Computed values

We ran r2SCAN+rVV10 on K2TlAsS3 (space group P213) and found that its mean atomic volume is 27.9 Å³ per atom. We ran r2SCAN meta-GGA on Ac2CdO4 (space group I4/mmm) and found that its mean atomic volume is 17.0 Å³ per atom.